Computed values

We ran r²SCAN on monoclinic Ta₅Nb₄Ni₂₈ (P2₁/m, No. 11) and found that its ΔE_f is -0.30 eV atom⁻¹. When MgPdAs (I4/mmm) is calculated with GGA-PBEsol, the ΔE_f is -0.61 eV atom⁻¹. When orthorhombic CdP (Pbca, No. 61) is calculated with r2SCAN+rVV10, the ΔE_f is -0.13 eV atom⁻¹. When orthorhombic ZrGe (Cmcm, No. 63) is calculated with r²SCAN, the ΔE_f is -0.86 eV atom⁻¹. When tetragonal BaSrLa₂O₄ (P4/mmm, No. 123) is calculated with r²SCAN, the ΔE_f is -2.88 eV atom⁻¹. When cubic Mg₆NiO₈ (Fm-3m, No. 225) is calculated with r2SCAN+U, the ΔE_f is -2.63 eV atom⁻¹. We ran r²SCAN on hexagonal Mn₃Sn (P6₃/mmc, No. 194) and found that its ΔE_f is -0.04 eV atom⁻¹. We ran r2SCAN+U on Co3(C2O4)(SeO3)2 (C2/m) and found that its ΔE_f is -1.20 eV atom⁻¹. We ran HSE06+D3 on rhombohedral CaGa₂Te₄ (R-3m, No. 166) and found that its ΔE_f is -0.71 eV atom⁻¹. When NH4In4I5 (P-4) is calculated with r2SCAN+rVV10, the ΔE_f is -0.48 eV atom⁻¹. When YZr3N4 (Pm-3m) is calculated with r²SCAN, the ΔE_f is -1.91 eV atom⁻¹. We ran r2SCAN+rVV10 on orthorhombic K₂NaSbSe₂S₂ (Fmm2, No. 42) and found that its ΔE_f is -1.01 eV atom⁻¹. When Mn2HF3 (P42/m) is calculated with r2SCAN+U, the ΔE_f is -2.19 eV atom⁻¹. When rhombohedral SrIn₂N₂ (R-3m, No. 166) is calculated with r²SCAN, the ΔE_f is -0.46 eV atom⁻¹. When orthorhombic AlNOF₄ (Pmmn, No. 59) is calculated with r2SCAN+rVV10, the ΔE_f is -2.48 eV atom⁻¹. We ran r²SCAN on monoclinic Cu₂MoO₄ (C2/c, No. 15) and found that its ΔE_f is -1.32 eV atom⁻¹.